DFT results

The reaction Al(HCOO)2* + F* → Al vacancy + AlF(HCOO)2(g) at a top Al atom (originally bonded to 3 F and 3 O) on fluorinated α-Al2O3(0001) with 10.2 F/nm² (with surface reconstruction, 1.37 nm² surface cell) was studied in rev-vdW-DF2//r2SCAN+rVV10 (remark: not checked against measurements; the starting site has a lower form; the surface has many rebuilt forms, and lower ones may exist), where its desorption energy of the volatile etch product equals 5.23 eV.
Within HSE06-D3(BJ)//r2SCAN+rVV10, the reaction Zr(hfac)2* + 2 F* → Zr vacancy + ZrF2(hfac)2(g) at a top Zr atom (originally bonded to 6 F) on beta-ZrF4 (-111) (A = 1.80 nm² per surface cell) (remark: not checked against measurements) is found to have a desorption energy of the volatile etch product of 2.11 eV.
The reaction Hf(acac)4* → Hf vacancy + Hf(acac)4(g) at a top Hf atom (originally bonded to already come out onto the surface, 6.3 Å from its site, and has 6 F) on F-terminated m-HfO2(-111) (18.3 F nm⁻²) (with surface reconstruction, 1.31 nm² surface cell) was studied in rev-vdW-DF2//r2SCAN+rVV10 (remark: not checked against measurements; a state may be metastable; crowded by its periodic images; the surface has many rebuilt forms, and lower ones may exist; the surface is metastable, as it has a lower form), where its desorption energy of the volatile etch product equals 3.13 eV.
Within RPBE//r2SCAN+rVV10, the reaction MgCl2* → Mg vacancy + MgCl2(g) at a top Mg atom (originally bonded to 5 F) on (110)-oriented MgF2 surface (A = 1.58 nm² per surface cell) (remark: not checked against measurements; a state may be metastable) is found to have a desorption energy of the volatile etch product of 2.41 eV.
The reaction La(C2H5)2* + F* → La vacancy + LaF(C2H5)2(g) at a top La atom (originally bonded to 9 F) on LaF3(0001) (1.33 nm² cell) was studied in r2SCAN+rVV10 (remark: not checked against measurements; a state may be metastable), where its desorption energy of the volatile etch product equals 5.77 eV.
The reaction Hf(hfac)3* + Cl* → Hf vacancy + HfCl(hfac)3(g) at a top Hf atom (originally bonded to 4 O and 3 Cl) on chlorinated monoclinic HfO2(-111), with 9.2 Cl per nm² (1.31 nm² cell) was studied in HSE06-D3(BJ)//r2SCAN+rVV10 (remark: not checked against measurements; a state may be metastable; crowded by its periodic images; includes the strain of a crowded layer; may include a rearrangement of the surface), where its desorption energy of the volatile etch product equals 1.91 eV.
Within ωB97M-V//r2SCAN+rVV10, the reaction Al(acac)3* → Al vacancy + Al(acac)3(g) at a top Al atom (originally bonded to 5 F) on surface site with coordination number 5 on α-AlF3(01-12) (A = 1.92 nm² per surface cell) (remark: not checked against measurements; a state may be metastable) is found to have a desorption energy of the volatile etch product of 3.90 eV.
The reaction ZnCl2(CO)2* + 2 H* (on O) → Zn vacancy holding 2 H + ZnCl2(CO)2(g) at a top Zn atom (originally bonded to 3 O) on clean wurtzite ZnO(10-10) surface (A = 1.34 nm² per surface cell) was studied in RPBE//r2SCAN+rVV10 (remark: not checked against measurements; a state may be metastable), where its desorption energy of the volatile etch product equals 1.46 eV.
The reaction Hf(HCOO)* + 3 F* → Hf vacancy + HfF3(HCOO)(g) at a top Hf atom (originally bonded to 6 F) on (100)-oriented HfF4 surface (A = 1.52 nm² per surface cell) was studied in rev-vdW-DF2//r2SCAN+rVV10 (remark: not checked against measurements), where its desorption energy of the volatile etch product equals 3.26 eV.
Within RPBE//r2SCAN+rVV10, the reaction In(Me2amd)3* + 3 H* (on O) → In vacancy holding 3 H + In(Me2amd)3(g) (Me2amd = N,N'-dimethylacetamidinate) at a top In atom (originally bonded to 5 O) on adsorbate-free In2O3(111) (bixbyite) (A = 1.78 nm² per surface cell) (remark: not checked against measurements; a state may be metastable) is found to have a desorption energy of the volatile etch product of -0.96 eV.
The reaction Ga(DME)* + 3 F* → Ga vacancy + GaF3(DME)(g) (DME = 1,2-dimethoxyethane) at a top Ga atom (originally bonded to 3 F and 2 O) on fluorinated β-Ga2O3(010), with 11.6 F per nm² (1.37 nm² cell) was studied in rev-vdW-DF2//r2SCAN+rVV10 (remark: not checked against measurements; the surface is metastable, as it has a lower form), where its desorption energy of the volatile etch product equals 4.43 eV.